Calculated properties

With r²SCAN, we obtain for an O atom (bonded to 2 Ga and 2 Zn; to 2 Ga and 1 Zn without the defect; 3.10 Å from the defect) at an O vacancy holding two H (charge +2; as one H on metal and a hydroxyl; the missing O was bonded to 1 In, 1 Ga and 1 Zn; nearest metals Zn at 1.9 Å, Ga at 2.0 Å, In at 2.5 Å, Ga at 2.7 Å and Ga at 3.1 Å) in glassy InGaZnO4 (remark: not checked against measurements; a learned potential made the glass; without the cell's charged background, about 0.2 eV higher per unit of positive charge; with the core hole its sign may differ) an O 1s XPS binding energy shift (initial-state approximation) referenced to the mean of all O sites in the defect-free film of 0.89 eV and an O 1s binding energy shift in the initial-state approximation, relative to the same atom without the defect of 0.65 eV. With r2SCAN+rVV10//rev-vdW-DF2, we obtain for the reaction Mo((CH3)3CN)2(N(CH3)2)2(NH)* → Mo((CH3)3CN)2(N(CH3)2)(NH)* + N(CH3)2* on Mo/N-terminated β-Mo2N(001) (remark: this method puts whole depositions too far uphill; the program warned about an electronic state) a reaction energy relative to isolated adsorbed species, without coadsorbate interactions of -1.60 eV. Calculations on a single molybdenum adatom on copper (110) subjected to 1.5% in-plane biaxial compression with transition-state theory on PBEsol with r2SCAN+rVV10's prefactor (remark: not checked against measurements; the adatom is metastable, as it's lower once it enters or rearranges the surface; functionals disagree on its spin) yield a single-path hopping rate in the most favorable direction at 25 °C of 1.7e+09 s⁻¹, a single-path hopping rate in the most favorable direction at 100 °C of 6.6e+09 s⁻¹, a single-path hopping rate in the most favorable direction at 250 °C of 3.2e+10 s⁻¹ and a single-path hopping rate in the most favorable direction at 400 °C of 7.5e+10 s⁻¹. Calculations on the reaction Si-O + H2O → Si-OH + H-O of one molecule with one Si-O bond in ZrSiO4 with an amorphous structure (at one 1.64 Å bond picked for a low transition state, with the attacked Si bonded to 4 O, and the leaving O to 1 Si and 2 Zr at angles of 100° and 137° to the bond, in the product) with r2SCAN+rVV10 (remark: a learned potential made the glass; other bonds change too; the attacked bond doesn't fully break) yield a Bader charge on the attacked Si atom of 3.24 e, a QTAIM charge of the leaving O atom of -1.42 e, a q_Bader(O of the molecule) of -1.44 e and a transferred-H Bader charge of 0.65 e. Calculations on a surface N atom (bonded to 3 Si, and to C of the adsorbate; 1.4 Å below the adsorbate-free surface's top heavy atom) beside intact adsorbed MeCHO on amorphous Si3N4 surface with 4.3 NH2 and 4.3 NH groups per nm² (coverage 0.86 × 10¹⁴ cm⁻²) with r2SCAN on r2SCAN+rVV10 geometries (remark: one small patch, and a learned potential made the glass; the surface is metastable, as it has a lower form; at best metastable, as a reacted form is lower) yield a ground-state Bader charge of N of -1.93 e and a Bader charge on core-ionised N, counting the hole's positive charge of -1.55 e. With transition-state theory on ωB97M-V//r2SCAN+rVV10, we obtain for HfCl4 adsorbed on a full inhibitor layer of butyl(dimethylamino)dimethylsilane (bound by SiMe2(nBu)(NMe2) + H* → SiC6H15* + C2H7N; 2.1 per nm²), less one molecule per cell, on a-SiO2 with a surface OH coverage of 4.1 per nm² (1.45 nm² of surface per supercell) (remark: not checked against measurements; one patch of a glass that a learned potential made; the slab has a lower form; with estimated vibrations) an Arrhenius activation energy Ea,des for desorption of the intact molecule, T = 250 °C of 1.03 eV, a 150 °C rate constant for desorption as the intact molecule, as log10(k/s⁻¹) of 5.5, a 250 °C rate constant for desorption as the intact molecule, as log10(k/s⁻¹) of 7.9 and a 350 °C rate constant for desorption as the intact molecule, as log10(k/s⁻¹) of 9.5. With optB88-vdW//rev-vdW-DF2, we obtain for ScBr2 on the mixed aluminum/scandium-terminated Al3Sc (111) surface (remark: the same calculation in rev-vdW-DF2 missed its lab check) a formation energy (reference species: Sc(s), HBr(g), H2(g)) of -5.24 eV. With r2SCAN+rVV10, we obtain for one Zn atom on substrate-free monolayer 1H-WS2 with a W-centred vacancy including three of its first-shell S atoms (cut from the top face) (at the transition state for crossing the sheet) a h above the central plane of the sheet of -0.38 Å, a Bader effective charge of Zn, positive for electron loss of 0.69 e, a m_Hirshfeld(Zn) of 0.00 μ_B, a total magnetic moment of 0 μ_B, a shortest Zn–S interatomic distance of 2.21 Å and a shortest Zn–W interatomic distance of 2.98 Å. Calculations on the second intermediate in the aqueous cleavage of the Ge-O bond of Ge(OH)2F-OGe(OH)3 (a cluster model of GeO2) by HCl (3 further explicit waters, etchant at 1 mol/L, its parts already together, associative path; at this point: adduct) with ωB97M-V/SMD//B3LYP-D4 yield a Wiberg bond order (WBO) of the germanium–oxygen bond to the leaving group of 0.41, an IAO charge on the central Ge atom of 1.63 e, a partial charge on the leaving oxygen from intrinsic atomic orbital analysis of -0.80 e and a Wiberg index of the Ge–Cl bond just formed of 0.82. With rev-vdW-DF2, we obtain for atomic Si on the stepped Ir(211) surface (1.4 Si atoms/nm², most stable site) a maximum displacement of the host atoms of 0.14 Å and a host deformation energy of 0.20 eV. With rev-vdW-DF2, we obtain for SiF2N(CH3)2* → SiFN(CH3)2* + F* on Ru/Si-terminated RuSi(110) with the CsCl structure (remark: this method missed its lab check) a reaction barrier measured from the adsorbed reactant of 1.00 eV. Calculations on the gas-phase reaction NbBr3 → NbBr2 + Br with a collision-limit estimate on CCSD(T)//PBE0-D3(BJ) (remark: not checked against measurements) yield a log10 of the upper limit to the high-pressure-limit rate constant (s⁻¹) at 200 °C of -22.6, a log10 of the upper limit to the high-pressure-limit rate constant (s⁻¹) at 300 °C of -15.8 and a log10 of the upper limit to the high-pressure-limit rate constant (s⁻¹) at 400 °C of -11.1. With r²SCAN, we obtain for a Zn atom (neighbours O at 1.89 and 1.90 Å; nearest metal Zn at 2.63 Å; 1.75 Å from the defect) with the most spin in its sphere at an O vacancy holding one H (charge 0; as H on metal; the missing O was bonded to 1 Ga and 3 Zn; nearest metals Zn at 1.6 Å, Zn at 1.7 Å, Zn at 1.8 Å, Zn at 3.5 Å and Zn at 3.5 Å) in amorphous In-Ga-Zn oxide (In:Ga:Zn = 1:3:6) (remark: not checked against measurements; a learned potential made the glass; the isotropic part lacks core polarization; this form is never the stable one in HSE06) a Fermi contact term a_iso for ⁶⁷Zn of 451 MHz, a ⁶⁷Zn hyperfine coupling Axx (smallest-magnitude principal value) of 439 MHz, an intermediate-magnitude principal value of the ⁶⁷Zn hyperfine tensor of 443 MHz and a zinc-67 principal hyperfine parameter A of largest magnitude of 471 MHz. Calculations on an O atom (bonded to 1 In, 1 Ga and 1 Zn; to 1 In, 1 Ga and 2 Zn without the defect; 2.82 Å from the defect) at an O vacancy (charge +2; the missing O was bonded to 2 In and 2 Zn; nearest metals Zn at 1.7 Å, In at 2.6 Å, Ga at 3.0 Å, Zn at 3.1 Å and Zn at 3.2 Å) in amorphous phase of In-Ga-Zn-O with 1:1:2 cation stoichiometry with r²SCAN (remark: not checked against measurements; a learned potential made the glass; includes a lasting rearrangement of the glass; without the cell's charged background, about 0.2 eV higher per unit of positive charge; with the core hole its sign may differ) yield an O 1s XPS binding energy shift (initial-state approximation) referenced to the mean of all O sites in the defect-free film of -0.23 eV and an O 1s binding energy shift in the initial-state approximation, relative to the same atom without the defect of -0.05 eV. Calculations on gaseous WOCl4(NHMe2)⁻ (doublet, anion of: tetrachloro(dimethylamine)oxotungsten) with ωB97X-D3(BJ) yield a min ∠Cl-W-N of 77 degrees, a largest Cl–W–N bond angle of 85 degrees, a min ∠Cl-W-O of 99 degrees, a largest Cl–W–O bond angle of 100 degrees and a ∠N–W–O of 174 degrees. Calculations on an O atom (bonded to 1 In, 1 Ga and 2 Zn; 2.87 Å from the defect) at interstitial H (charge -1; as H on metal; nearest metals Ga at 1.5 Å, Ga at 2.3 Å, Zn at 2.5 Å, Zn at 3.0 Å and Ga at 3.1 Å) in amorphous phase of In-Ga-Zn-O with 1:1:4 cation stoichiometry with LAK on r2SCAN geometries (remark: such values missed their lab check; a learned potential made the glass; usually not the lowest form at this charge; the sign means little, as η is near 1) yield an electric quadrupole coupling constant C_Q of the O-17 nucleus of -1.91 MHz. With r2SCAN-D4//ωB97X-D3(BJ), we obtain for gaseous Co(CO)4 (name: tetracarbonylcobalt) (remark: a ground state's spin is unsure) an ionization energy (adiabatic) of 8.10 eV. With HSE06 on r2SCAN+rVV10 geometries, we obtain for polar orthorhombic (Pca21) Hf0.5Zr0.5O2 with Y on 6.25% of the cation sites and compensating vacancies on 1.56% of the O sites ((001) film at +1% biaxial strain, one quasi-random Hf15Zr15Y2O63 cell, uniform polarization reversal with the polar and spacer layers swapping roles) (remark: not checked against measurements; may be too low, as this method's own top may lie elsewhere) a barrier height for polarization switching of 21.8 meV per formula unit. Calculations on the dissociative attachment process e + TaF3(NH2) → F + TaF2(NH2)⁻ in the gas phase with PBE0-D3(BJ)//ωB97X-D3(BJ) (remark: not checked against measurements) yield a thermochemical reaction threshold ΔE(0 K) of 5.18 eV. Calculations on aniline adsorbed on bare RuO2(110) (not dissociated, surface concentration 0.85E14 cm-2) with rev-vdW-DF2 yield a shortest N-Ru bond length between adsorbate and surface of 2.20 Å. Calculations on the reaction MoH(EtCp)2* → Mo(EtCp)2* + H* on Mo(110) with rev-vdW-DF2 yield a breaking Mo-H bond distance at the TS of 2.50 Å, an absolute value of the transition-state imaginary frequency, frozen slab of 284 1/cm, a net QTAIM charge on the adsorbate in the transition state of -1.51 e and a ZPE correction to Ea,fwd of -0.06 eV. With rev-vdW-DF2 on r2SCAN+rVV10 geometries, we obtain for the reaction Al-N + H2O → Al-OH + H-N of one molecule with one Al-N bond in Al3O3N with an amorphous structure (average of 2 typical bonds) (remark: barely checked against measurements; a learned potential made the glass; probably about 0.2 eV too low, to judge by coupled cluster on molecules; the search is unsure in glasses with a metal; many such bonds gave no path; the molecule may have easier ways to react; at some sites the attacked bond doesn't fully break; at some sites a higher saddle may lie on the way) an ETS (vs. free gas + empty glass) of 1.90 eV. With r2SCAN+rVV10//rev-vdW-DF2, we obtain for the fragmentation of adsorbed CCCCC into CCC and C2 adspecies on Si-terminated t-WSi2(112) (remark: the same calculation in rev-vdW-DF2 missed its lab check; the surface itself rearranges) a reaction barrier measured from the adsorbed reactant of 2.16 eV. Calculations on polar orthorhombic HfO2 (space group 29) with a cation-site Ti fraction of 3.12% (zero pressure, one Hf31TiO64 SQS) with HSE (remark: not checked against measurements) yield a unit-cell parameter a of 5.245 Å, a b-axis lattice parameter of 5.024 Å and a cell length c of 5.055 Å.